At the r2SCAN level, carbon (C) (space group Fd-3m) (+2.4% uniaxial deformation along [111], cell otherwise fixed) shows a mean distance to the nearest neighbour of 1.546 Å, a shortest distance from C to its first shell of neighbours of 1.546 Å and a longest distance from C to its first shell of neighbours of 1.579 Å. At the HSE06+D3(BJ) level, Bi2S2Se (space group R3m) shows an energy of formation of -0.5 eV/atom. According to LDA (VWN), Hf2Cr3Mn (space group R-3m) (ε_[11-20] = +2.4%, uniaxial) has a density of states within about 0.2 eV of the Fermi level of 0.728 states/eV per atom. At the PET-OMAD-S (machine-learned potential) level, NbRu5 (space group P-62m) shows a bulk modulus of 285 GPa. According to r2SCAN, Ag2CdO4 (space group I41/a) has a volume of 12 Å³/atom. According to AM05, Sr3CdS4 (space group Pm-3m) has a volume of 25 Å³/atom. According to PET-MAD-S 1.6 (machine-learned potential), Ga3Al2P2Bi3 (space group R3m) has a shear modulus (Hill average) of 29.29 GPa, a Young's modulus (Hill average) of 74.03 GPa, an elastic constant C11 of 92.10 GPa, an elastic constant C12 of 31.62 GPa, an elastic constant C13 of 28.67 GPa and an elastic constant C33 of 108.8 GPa. At the r2SCAN level, WPt3 (space group P63/mmc) (remark: doubtful) shows a density of states within about 0.2 eV of the Fermi level of 0.554 states/eV per atom.